{"formula": "ZnSiN2 (zinc silicon nitride)", "sg": "R3m", "case": "(0001) in-plane biaxial strain of -4.5%, no out-of-plane cell relaxation", "xc": "GGA-PBEsol", "mean distance to the closest neighbouring atom [Å]": 1.738, "minimum first-shell distance around N [Å]": 1.625, "longest center-to-vertex distance in the N coordination polyhedron [Å]": 2.009}